{"compound": "Ca1 Cl2 O2 Pb2", "space_group": "C2/m", "system": "element: Cl, hole: whole", "method": "r2SCAN, with a whole hole", "Cl K-edge E_0 (first inflection, FCH) [eV]": 2823.3, "photon energy of the first Cl K-edge NEXAFS peak (FCH) [eV]": 2826.7, "Cl K-edge XANES first-peak cross section (full core hole) [Mb]": 0.100, "energy of the strongest Cl K-edge peak (full core hole) [eV]": 2826.7}
{"compound": "Cl5 Pa1", "space_group": "C2/c", "system": "element: Cl, hole: whole", "method": "r2SCAN, with a whole hole", "Cl K-edge E_0 (first inflection, FCH) [eV]": 2821.2, "photon energy of the first Cl K-edge NEXAFS peak (FCH) [eV]": 2821.8, "Cl K-edge XANES first-peak cross section (full core hole) [Mb]": 0.049, "energy of the strongest Cl K-edge peak (full core hole) [eV]": 2828.7}